First-principles data

B2 TiFe by DFT (r2SCAN) -> Ti-3d N(EF) per eV per Ti atom 0.18, Fe-3d N(EF) per eV per Fe atom 0.11
Sc₂HfN₃ [P3̄m1, No. 164] by DFT (r2SCAN) -> Sc-3d N(EF) per eV per Sc atom 0.25, Hf-5d N(EF) per eV per Hf atom 0.34, N-2p N(EF) per eV per N atom 0.061
Bi₃O₂(PO₄)₂ [P1̄, No. 2] by DFT (r2SCAN) -> Bi-6s N(EF) per eV per Bi atom 0.16, Bi-6p N(EF) per eV per Bi atom 0.057, P-3p N(EF) per eV per P atom 0.008, O-2p N(EF) per eV per O atom 0.31
UAl₃C₃ [P6₃/mmc, No. 194] by DFT (r2SCAN) -> U-6d N(EF) per eV per U atom 0.38, U-5f N(EF) per eV per U atom 0.61, Al-3p N(EF) per eV per Al atom 0.019, C-2p N(EF) per eV per C atom 0.059
Ca₃Rh₂Ge₇ [Cmmm, No. 65] by DFT (r2SCAN) -> Ca-3d N(EF) per eV per Ca atom 0.24, Rh-4d N(EF) per eV per Rh atom 0.52, Ge-4s N(EF) per eV per Ge atom 0.063, Ge-4p N(EF) per eV per Ge atom 0.35
MgFeRh₂ [P4/mmm, No. 123] by DFT (r2SCAN) -> Fe-3d N(EF) per eV per Fe atom 0.17, Rh-4d N(EF) per eV per Rh atom 0.27
AgRhF5 [C2/c] by DFT (r2SCAN) -> Ag-4d N(EF) per eV per Ag atom 0.50, Rh-4d N(EF) per eV per Rh atom 0.98, F-2p N(EF) per eV per F atom 0.13
Zr₄NiSi₄ [C2/m, No. 12] by DFT (r2SCAN) -> Zr-4d N(EF) per eV per Zr atom 0.83, Ni-3d N(EF) per eV per Ni atom 0.84, Si-3p N(EF) per eV per Si atom 0.14
Ti₃TaZn₂ [Pmmm, No. 47] by DFT (r2SCAN) -> Ti-3d N(EF) per eV per Ti atom 0.97, Ta-5d N(EF) per eV per Ta atom 0.65, Zn-3d N(EF) per eV per Zn atom 0.014
Ba₄SiTeI₂ [P2/m, No. 10] by r²SCAN+rVV10 -> Ba-5d N(EF) per eV per Ba atom 0.044, Si-3p N(EF) per eV per Si atom 0.20, Te-5s N(EF) per eV per Te atom 0.00, Te-5p N(EF) per eV per Te atom 0.00, I-5p N(EF) per eV per I atom 0.002
GdNiIn2 [Cmcm] by DFT (r2SCAN) -> Gd-5d N(EF) per eV per Gd atom 0.58, Gd-4f N(EF) per eV per Gd atom 0.030, Ni-3d N(EF) per eV per Ni atom 0.30, In-5s N(EF) per eV per In atom 0.038, In-5p N(EF) per eV per In atom 0.30
Ni₅RhGa₂ [Pbam, No. 55] by DFT (r2SCAN) -> Ni-3d N(EF) per eV per Ni atom 0.58, Rh-4d N(EF) per eV per Rh atom 0.66, Ga-4s N(EF) per eV per Ga atom 0.14, Ga-4p N(EF) per eV per Ga atom 0.13
HfTaNiP [P21/m] by DFT (r2SCAN) -> Hf-5d N(EF) per eV per Hf atom 0.71, Ta-5d N(EF) per eV per Ta atom 0.93, Ni-3d N(EF) per eV per Ni atom 0.60, P-3p N(EF) per eV per P atom 0.087
AgSnSi₂Te₆ [C2/c, No. 15] by r²SCAN+rVV10 -> Ag-4d N(EF) per eV per Ag atom 0.074, Sn-5s N(EF) per eV per Sn atom 0.56, Sn-5p N(EF) per eV per Sn atom 0.080, Si-3p N(EF) per eV per Si atom 0.082, Te-5s N(EF) per eV per Te atom 0.014, Te-5p N(EF) per eV per Te atom 0.52
Mn₂₁Si₂C₆ [R3, No. 146] by DFT (r2SCAN) -> Mn-3d N(EF) per eV per Mn atom 0.60, Si-3p N(EF) per eV per Si atom 0.20, C-2p N(EF) per eV per C atom 0.093
Zr4CoAl [P4/mcc] by DFT (r2SCAN) -> Zr-4d N(EF) per eV per Zr atom 1.16, Co-3d N(EF) per eV per Co atom 0.72, Al-3p N(EF) per eV per Al atom 0.48
Ir₂GeSb [Pmc2₁, No. 26] by DFT (r2SCAN) -> Ir-5d N(EF) per eV per Ir atom 0.16, Ge-4s N(EF) per eV per Ge atom 0.020, Ge-4p N(EF) per eV per Ge atom 0.10, Sb-5s N(EF) per eV per Sb atom 0.021, Sb-5p N(EF) per eV per Sb atom 0.084
La₉CSb₅O₄ [P4/n, No. 85] by r²SCAN+rVV10 -> La-5d N(EF) per eV per La atom 0.091, La-4f N(EF) per eV per La atom 0.020, C-2p N(EF) per eV per C atom 0.47, Sb-5s N(EF) per eV per Sb atom 0.001, Sb-5p N(EF) per eV per Sb atom 0.082, O-2p N(EF) per eV per O atom 0.012
ZrVRu [Imma] by DFT (r2SCAN) -> Zr-4d N(EF) per eV per Zr atom 0.52, V-3d N(EF) per eV per V atom 0.95, Ru-4d N(EF) per eV per Ru atom 0.55
Ca₂Zn₂Al₃ [C2/m, No. 12] by DFT (r2SCAN) -> Ca-3d N(EF) per eV per Ca atom 0.52, Zn-3d N(EF) per eV per Zn atom 0.013, Al-3p N(EF) per eV per Al atom 0.42
SrPdCu₂Si [Imm2, No. 44] by DFT (r2SCAN) -> Sr-4d N(EF) per eV per Sr atom 0.58, Pd-4d N(EF) per eV per Pd atom 0.31, Cu-3d N(EF) per eV per Cu atom 0.12, Si-3p N(EF) per eV per Si atom 0.66
Ag₃Au₃Sn₂ [C2/m, No. 12] by DFT (r2SCAN) -> Ag-4d N(EF) per eV per Ag atom 0.040, Au-5d N(EF) per eV per Au atom 0.076, Sn-5s N(EF) per eV per Sn atom 0.082, Sn-5p N(EF) per eV per Sn atom 0.43
Fe₃Pt₁₂Ga [P4/mmm, No. 123] by DFT (r2SCAN) -> Fe-3d N(EF) per eV per Fe atom 0.30, Pt-5d N(EF) per eV per Pt atom 0.75, Ga-4s N(EF) per eV per Ga atom 0.039, Ga-4p N(EF) per eV per Ga atom 0.086
AgAuZn₆ [P6̄m2, No. 187] by DFT (r2SCAN) -> Ag-4d N(EF) per eV per Ag atom 0.032, Au-5d N(EF) per eV per Au atom 0.047, Zn-3d N(EF) per eV per Zn atom 0.004
ScTa₂Al₄ [I4/mmm, No. 139] by DFT (r2SCAN) -> Sc-3d N(EF) per eV per Sc atom 0.57, Ta-5d N(EF) per eV per Ta atom 0.61, Al-3p N(EF) per eV per Al atom 0.13
Y₃ZnSn₂ [Pnma, No. 62] by DFT (r2SCAN) -> Y-4d N(EF) per eV per Y atom 0.84, Zn-3d N(EF) per eV per Zn atom 0.011, Sn-5s N(EF) per eV per Sn atom 0.007, Sn-5p N(EF) per eV per Sn atom 0.11
Sc₆CrRu₅ [Cmmm, No. 65] by DFT (r2SCAN) -> Sc-3d N(EF) per eV per Sc atom 0.44, Cr-3d N(EF) per eV per Cr atom 0.20, Ru-4d N(EF) per eV per Ru atom 0.31
Rb₂CeNb₂O₇ [Cmcm, No. 63] by r²SCAN+U -> Ce-5d N(EF) per eV per Ce atom 0.037, Ce-4f N(EF) per eV per Ce atom 0.34, Nb-4d N(EF) per eV per Nb atom 0.43, O-2p N(EF) per eV per O atom 0.026
Ba₈Nb₇O₂₄ [P3m1, No. 156] by DFT (r2SCAN) -> Ba-5d N(EF) per eV per Ba atom 0.025, Nb-4d N(EF) per eV per Nb atom 0.56, O-2p N(EF) per eV per O atom 0.030
ScMg2Au [Cmcm] by DFT (r2SCAN) -> Sc-3d N(EF) per eV per Sc atom 1.41, Au-5d N(EF) per eV per Au atom 0.049
CaLaPd4In2 [P-6m2] by DFT (r2SCAN) -> Ca-3d N(EF) per eV per Ca atom 0.30, La-5d N(EF) per eV per La atom 0.81, La-4f N(EF) per eV per La atom 0.068, Pd-4d N(EF) per eV per Pd atom 0.18, In-5s N(EF) per eV per In atom 0.056, In-5p N(EF) per eV per In atom 0.69
VRuB2 [Pmc21] by DFT (r2SCAN) -> V-3d N(EF) per eV per V atom 1.43, Ru-4d N(EF) per eV per Ru atom 0.93, B-2p N(EF) per eV per B atom 0.12